DFT results

* GaBeCdCuTe4 (I-4): r²SCAN total magnetic moment per atom 0.00 μ_B/atom
* NbFeOsAl (F-43m): r²SCANh calculated min. direct gap 0.88 eV, calculated energy gap including spin-orbit interaction 0.77 eV, volumetric mass density 10.97 g/cm^3, ΔE vs. competing phases 76 meV atom⁻¹
* chromium vanadium telluride (CrV2Te3) (Cmcm): r²SCAN+rVV10 formation enthalpy -0.51 eV/atom
* copper niobium oxide (Cu9Nb8O24) (C2/m): r²SCAN K0 79 GPa